Calculations on the P21/c monoclinic phase of Hf<sub>0.5</sub>Zr<sub>0.5</sub>O<sub>2</sub> with Y dopants on 6.25% of cation sites and W co-dopants on 3.12% (no applied stress, one SQS realization with cell contents Zr<sub>15</sub>Hf<sub>14</sub>Y<sub>2</sub>WO<sub>64</sub>) with HSE06 (remark: not checked against measurements) yield an ε<sub>∞</sub> (mean) of 4.41.

With LAK on r2SCAN geometries, we obtain for an O atom (bonded to 1 In and 3 Zn; 3.74 Å from the defect) at interstitial H (charge +1; as a hydroxyl; nearest metals Zn at 2.4 Å, Zn at 2.4 Å, Zn at 2.5 Å, In at 2.7 Å and Zn at 2.7 Å) in indium zinc oxide (amorphous, 1 In per 5 Zn) (remark: such values missed their lab check; a learned potential made the glass) a ¹⁷O C_Q of -2.19 MHz.

Calculations on the reaction NiCp(NO)* → Ni(Cp)* + NO* on Ni-terminated δ-Ni2Si(100) (axes b < a < c) precovered with 3.8 Cl per nm² (in-plane cell area 1.05 nm²) with harmonic transition-state theory on optB88-vdW//rev-vdW-DF2 (remark: the same calculation in rev-vdW-DF2 missed its lab check on clean surfaces' barriers; the layer rearranges into a higher form than its reference, and a lower one may exist; an adsorbate's ring lies on the surface, and has nearly left its metal; may be too fast, as any rise to the separated fragments isn't counted) yield a log10(k<sub>1</sub>/s⁻¹), forward step, T = 200 °C of 7.5, a log10(k<sub>1</sub>/s⁻¹), forward step, T = 300 °C of 8.6 and a log10(k<sub>1</sub>/s⁻¹), forward step, T = 400 °C of 9.3.

Calculations on the reaction Ga-N-H* + AlMe3 → Ga-N-AlMe2* + CH4 (next cycle's ligand exchange; following N-H* + GaMe3 → N-GaMe2* + CH4 and then N-GaMe2* + NH3 → N-GaMe(NH2)* + CH4 and then N-GaMe(NH2)* + NH3 → N-Ga(NH2)2* + CH4; the grafted Ga is bonded to one N and one NH2 of the surface) on β-Si<sub>3</sub>N<sub>4</sub>(0001) slab with 6.0 NH<sub>2</sub> and 6.0 NH surface sites per nm² (in-plane supercell area of 1.50 nm²) with HSE06-D3(BJ)//r2SCAN+rVV10 yield a calculated pre-reaction bandgap of the thin slab with surface states included of 4.24 eV, a vacuum-aligned highest occupied eigenvalue of the initial slab of -5.10 eV, a slab LUMO energy relative to vacuum before the reaction step of -0.86 eV, a calculated band gap E<sub>g</sub> of the thin slab with surface states at the transition-state geometry of 4.34 eV, a calculated thin-slab band gap including surface states after the reaction and removal of any gaseous product of 4.25 eV and a post-reaction HOMO level of the slab relative to E<sub>vac</sub> (any gaseous by-product removed) of -5.21 eV.